Simulation summary

PET-OMat-S (machine-learned potential) predicts that Au₄GeSb₃ [Pm3̄m, cubic] has a V/N of 23 Å^3/atom. HSE06 hybrid DFT predicts that FeMgRb₂H₆ [P3̄m1, trigonal] has a calculated band gap of 3.7 eV. AM05 gives CuCo₂Nb [Fm3̄m, cubic] an electronic DOS in a window of about ±0.4 eV centered on the Fermi energy of 0.622 states/eV per atom. MGGAC gives the (10-10) surface of LiSbF6 [R-3] (4.5 Å film) a valence band maximum below the vacuum level of 8.0 eV. PET-OMAD-S (machine-learned potential) predicts that the (100) surface of RbNaSe [P4/nmm] (4.8 Å film) has a surface energy of 0.3 J/m^2. rSCAN predicts that a Sb-for-Sc substitution (Sb_Sc) in Sc₂C [P3̄m1, trigonal] (1 in 18) has an electronic DOS in a window of about ±0.4 eV centered on the Fermi energy of 0.703 states/eV per atom. DFT (PBEsol) predicts that neutral antisite Rh on the Ru sublattice (Rh_Ru) in RhRuTe₄ [P2₁/c, monoclinic] (24-atom cell, from the pure elements) has an energy of formation of -0.2 eV. r2SCAN meta-GGA predicts that In₂MgSr₂(100) surface [P4/mbm, tetragonal] (15.8 Å film) has a nearest-neighbor distance averaged over all atoms of 3.173 angstrom, a film thickness measured between the outermost atomic centers of 14.88 angstrom and a smallest interatomic separation of 2.959 angstrom.